Simulation summary

Task: estimate the HSE06 with spin–orbit coupling result for Ca2Mg2CuP3 [P63/mmc].
Answer: ni at 600 K 9.9e+14 cm^-3 and ni at 900 K 7.7e+16 cm^-3

Task: estimate the r2SCAN+rVV10 result for Sr3TeSe2 [P-3m1, trigonal].
Answer: Sr root mean square displacement (1D RMSD) at 0 K 0.044 Å, Te root mean square displacement (1D RMSD) at 0 K 0.040 Å and Se root mean square displacement (1D RMSD) at 0 K 0.045 Å

Q: What does r2SCAN with spin–orbit coupling give for electrons as charge carriers in Ag2GeTeS2 [Imm2, orthorhombic] (remark: The undoped crystal's own electrons and holes change the coefficient by 10 μV/K or more up to 10¹⁸ per cm³ at 600 K and up to 10¹⁹ at 900 K, and the second set's often at heavier doping and lower temperature too. Those values hang on the gap, and on giving electrons and holes the same relaxation time. r2SCAN usually makes a gap too narrow. HSE06 gives these bands a gap of 0.97 eV)?
A: The maximum PF/τ at 300 K is 11 ×10¹⁰ W/(m K² s), the maximum PF/τ at 600 K is 30 ×10¹⁰ W/(m K² s) and the maximum PF/τ at 900 K is 47 ×10¹⁰ W/(m K² s).

Task: estimate the r2SCAN+U result for Fe(SeO3)F [P21/c, monoclinic] (at a temperature of 600 K).
Answer: κL 2.4 W m-1 K-1, monoisotopic lattice thermal conductivity 2.5 W m-1 K-1, polycrystalline lattice thermal conductivity (100 nm grain size) 2.0 W m-1 K-1, phononic thermal diffusivity 0.82 mm²/s, volumetric heat capacity at constant volume 2.97 MJ/(m³ K) and Cv-weighted anharmonic phonon linewidth as % of frequency 4.8

Task: estimate the r2SCAN+U result for gadolinite-(Y) (Y2Be2FeSi2O10).
Answer: r.m.s. amplitude of vibration of oxygen parallel to the a axis at 298 K 0.069 Å, r.m.s. amplitude of vibration of oxygen parallel to the b axis at 298 K 0.077 Å and r.m.s. amplitude of thermal vibration of O along the c-axis at T = 298 K 0.070 Å

Task: estimate the r2SCAN with spin–orbit coupling result for p-type conduction in ordered Sr0.2Ca0.8Se [C2/m, monoclinic].
Answer: S (900 K, doping 1e+18 cm⁻³) 641 μV K⁻¹, S (900 K, doping 1e+19 cm⁻³) 444 μV K⁻¹, S (900 K, doping 1e+20 cm⁻³) 252 μV K⁻¹ and S (900 K, doping 1e+21 cm⁻³) 99 μV K⁻¹

Task: estimate the DFT-r2SCAN result for Ba6HfO8 [Fm-3m, cubic].
Answer: Ba root mean square displacement (1D RMSD) at 0 K 0.040 Å, Hf root mean square displacement (1D RMSD) at 0 K 0.029 Å and O root mean square displacement (1D RMSD) at 0 K 0.063 Å

Q: What does r2SCAN+U+rVV10 and HSE06 give for alpha-CrF4?
A: The static dielectric constant κ is 4.8.